* Mn₃Si in Pmmn, orthorhombic, (001) slab, 4.2 Å film: HISS calculated energy band gap 0.00 eV; vs experiment: bulk Mn3Si (Fm-3m): band gap 0 eV (metallic, no gap)
* Sn₅Ge₄Si₃ in P3m1, trigonal, Bi_{Si} center (next to 3 Ge and 1 Sn), 1 in 9: DFT (r2SCAN) (remark: doubtful: the moment doesn't fit the electron count, so bands are partly filled on this k-mesh) net spin magnetisation per cell 0.556 μ_B, maximum site-projected spin moment 0.060 μ_B
* Ru₂Ba₃NaO₉ in P-3m1, trigonal, Naᵢ⁰ center, 30-atom cell: rMS-RPBEl DOS within ~0.4 eV of E_F 0.584 states/eV per atom
* BaPdSn3 in I4mm, (100) surface, 7.3 Å film: vdW-DF-cx E_vac − E_F 3.44 eV
* pseudowollastonite-type SrSiO₃, In_{Sr} center (site 2 of 2), 1 in 6: vdW-DF-C09 calculated gap between the highest occupied and lowest unoccupied levels 0.362 eV
* Cu₃AgLa₂As₄ in C222, orthorhombic, Zn_{As} center (site 2 of 3), 1 in 12: DFT-PBEsol DOS within ~0.4 eV of E_F 0.222 states/eV per atom
* chalcopyrite ZnGeP₂ in I-42d, tetragonal, Se_{Zn} center, 1 in 8: r²SCAN+SOC calculated widest DOS gap near the Fermi level E_F 1.038 eV, calculated gap between the highest occupied and lowest unoccupied levels 1.038 eV; vs experiment: undoped ZnGeP2 (I-42d): band gap 2.1 eV (single crystal, 300 K)
* PtHgCl₆ in C2/m, monoclinic: vdW-DF2 electron effective mass 2.11 m_e